With r2SCAN+D3(BJ), we obtain for copper gallium oxide [P4mm] (remark: doubtful: it includes the strain energy of another functional's geometry) a formation energy from the elements of -0.82 eV/atom.
Calculations on Sn2Ge2STe3 [Cm] (+1% biaxial strain in the (010) plane) with DFT (PBE) yield a unit-cell parameter a of 7.772 Å, a b-axis lattice constant of 4.255 Å, a c-axis length of 14.43 Å, a crystal density of 5.672 g/cm3, an average distance from each atom to its closest neighbor of 2.828 Å and a minimum first-shell distance around Sn of 2.768 Å.
Calculations on ordered Si0.5Ge0.5 [R-3m] ((0001)-plane biaxial strain: +1.5%, cell clamped out of plane) with DFT (PBEsol) yield an average distance from each atom to its closest neighbor of 2.418 Å, a minimum first-shell distance around Ge of 2.419 Å and a longest Ge bond length in the first coordination shell of 2.454 Å.
Calculations on ordered AlAs0.5Sb0.5 [R3m] (sheared by +3% between the [1-100] and [0001] axes) with PET-OMat-S+D3(BJ) (machine-learned potential) yield a strain energy of 1.985 meV atom⁻¹ and a tangential stress of 0.818 GPa.
With DFT-LDA, we obtain for FeNiSi2 [P21] (-4.5% biaxial strain in the (001) plane, other dimensions held) a computed electronic band gap of 0.00 eV.
Calculations on ZrSSe [P3m1] with PBE+D3(BJ) yield a crystal density of 4.850 g/cm3, an average distance from each atom to its closest neighbor of 2.598 Å, a unit-cell parameter a of 3.686 Å, a c-axis length of 5.886 Å and a Zr-site bond length averaged over the 6 nearest neighbours of 2.622 Å.
Calculations on TaNb2CN2 [P3m1] with MACE-MPA-0 (machine-learned potential) yield an elastic tensor component C44 of 81.50 GPa, a Poisson's ratio (Voigt–Reuss–Hill average) of 0.333, a longitudinal wave speed c_L in a polycrystal of 7.108 km s⁻¹, an aggregate shear-wave velocity V_S of 3.557 km s⁻¹ and a Debye temperature Θ_D from the average sound velocity of 531.3 K.
With DFT (r2SCAN), we obtain for C3Si5 [Pm] (remark: doubtful: it includes the strain energy of another functional's geometry) a formation energy from the elements of 0.24 eV/atom.
With rev-vdW-DF2, we obtain for ordered MoS0.25Se1.75 [Pm] (remark: doubtful) an electron band mass of 0.57 m_e.
With DFT (PBEsol), we obtain for Sc2InAl2N5 [R3m] a hole effective mass (harmonic mean over directions) of 0.622 m_e.
With PET-OMat-S (machine-learned potential), we obtain for PbBiFeTiO6 [Imm2] ((001) in-plane biaxial strain of +3%) a strain energy of 10.78 meV atom⁻¹ and an avg. in-plane stress (+ = tension) of 4.058 GPa.
Calculations on rhombohedral bismuth ferrite [R3c] with r2SCANh yield a total magnetic moment per atom of 0.00 Bohr magnetons per atom. Experiment gives BiFeO3 (perovskite) a saturation moment per atom of 0.01 μB (in a saturating field, 5 K, weak ferromagnetism of canted antiferromagnet, epitaxial film, SQUID magnetometry).